DFT results

RPBE gives ordered B-for-Al substitution (1 per 8 Al sites) in AlN (aluminum nitride) (P6$_3$mc, no. 186) (wurtzite structure, neutral Al7BN8 cell of symmetry P3m1, in tension along [0001], other stresses relaxed) (remark: the structure may change to another form before the highest stress) a true tensile stress (at 10.3% tensile strain) of 17.4 GPa, a true tensile stress (at 11.6% tensile strain) of 17.5 GPa, a true tensile stress (at 14.1% tensile strain) of 22.7 GPa, a true tensile stress (at 16.6% tensile strain) of 26.5 GPa and a true tensile stress (at 19.1% tensile strain) of 28.4 GPa.

r²SCAN-D4/SMD//B3LYP-D4 with no outer waters gives the aqueous equilibrium [Co(H2O)6]³⁺ + C5H7O2⁻ ⇌ [Co(C5H7O2)(H2O)4]²⁺ + 2 H2O (ligand, in any protonation state: acetylacetonate) (remark: the same calculation in ωB97M-V/SMD missed its lab check; the method's mean absolute error on like measurements is 10.1 log units) a log10 of the binding constant at 25 °C of 33.6.